DFT results

At the DD-PBE0 on HSE06 geometries level, the nitrogen–tantalum complex (NO–TaHf) in HZO (space group Pc, #7) (polar orthorhombic phase, Hf and Zr in alternate (001) planes, charge +1, spin 1/2, on the O site with 2 Hf and 1 Zr at a mean 2.11 Å, about C1 symmetry) (remark: this charge is never the stable one) shows an integrated spin density summed over all Hf sites of 0.00 electrons, an integrated spin density summed over all N sites of 0.82 electrons, an integrated spin density summed over all O sites of 0.20 electrons, an integrated spin density summed over all Ta sites of -0.01 electrons and an integrated spin density summed over all Zr sites of -0.01 electrons.
According to r2SCAN on HSE06 geometries, selenium replacing oxygen (SeO) in monoclinic hafnia (space group P21/c, #14) (charge -1, spin 1/2, on the O site with 3 Hf at a mean 2.08 Å, about C1 symmetry) has an integrated spin density summed over all Hf sites of 0.67 electrons, an integrated spin density summed over all O sites of 0.32 electrons and an integrated spin density summed over all Se sites of 0.01 electrons.